Calculated properties

Within HSE06 with spin–orbit coupling, holes in orthorhombic BaSrMgBi2 (space group Cmc21, orthorhombic) is found to have a Seebeck coefficient S at T = 900 K and doping concentration 1e+18 cm⁻³ of 6 uV/K, a Seebeck coefficient S at T = 900 K and doping concentration 1e+19 cm⁻³ of 215 uV/K and a Seebeck coefficient S at T = 900 K and doping concentration 1e+20 cm⁻³ of 159 uV/K.